Calculated properties

Ba2SrRe2O8 in R-3m, No. 166 by HSE (remark: not the ground state) -> CBM effective mass 0.45 mₑ
YGdAl4 in F-43m, No. 216 by HSE -> theoretical band gap 0.00 eV
Mn2SiSe4 in Cmmm, No. 65 by r²SCAN -> volume 21.5 Å³ per atom
Ru2Co2Ni in P2/m, -3% biaxial strain in the (001) plane, other dimensions held by GGA-PBEsol -> wavenumber of the lowest-lying optical phonon at the Brillouin zone centre (negative if imaginary) 99.55 1/cm
InGaB2N4 in I-42m, No. 121 by PET-OMat-S (machine-learned potential) -> wavenumber of the lowest-lying optical phonon at the Brillouin zone centre (negative if imaginary) 194.0 1/cm
MoP2 in C2/m by LDA -> density of states N(E) averaged over approximately EF ± 0.2 eV 0.222 states/eV per atom
Ni3AuIn4 in Im-3m, No. 229 by HSE12 -> volume 16.3 Å³ per atom
HfNi4Cu in F-43m, No. 216 by HISS+SOC -> theoretical band gap 0.00 eV
ScNi4In in Cmmm by GGA-PBEsol -> volume 14.1 Å³ per atom
TlZnInI2Br4 in C2 by TM (remark: doubtful: the cell isn't fully relaxed) -> volume 34.3 Å³ per atom
GaAlP2 in R3m, No. 160 by sX-LDA (remark: doubtful: it includes the strain energy of another functional's geometry) -> energy difference ΔE with respect to the P-4m2 phase 0.45 meV/atom
Cs2TaOBr3Cl2 in Fmm2, No. 42 by RS-DDH -> theoretical band gap 4.60 eV